## bare Ru(0001), surface Ru atom (bonded to 9 Ru, and to C and Ga of the adsorbate; 0.1 Å above the adsorbate-free surface's top heavy atom; one of 3 alike) beside intact adsorbed GaMe3, coverage 0.99 per nm²
RPBE ΔSCF on r2SCAN+rVV10 geometries results
remark: its lab check passed, but had no case like this; at best metastable, as a reacted form is lower
core-level Ru 3d5/2 binding energy (from the Fermi level, calibrated to one measured line): 279.71 eV
core-level Ru 3d5/2 binding-energy shift (relative to the substrate's own line): -0.28 eV

## bare RuAl(110), surface Ru atom (bonded to H, 6 Al and 4 Ru, and to C and Zn of the adsorbate; 0.2 Å above the adsorbate-free surface's top heavy atom; one of 2 alike) beside intact adsorbed ZnEt2, coverage 1.00 per nm²
PBEsol ΔSCF on r2SCAN+rVV10 geometries results
remark: its lab check passed, but had no case like this; its calibration, in a metal, may not carry over; at best metastable, as a reacted form is lower
core-level Ru 3d5/2 binding energy (from the Fermi level, calibrated to one measured line): 278.97 eV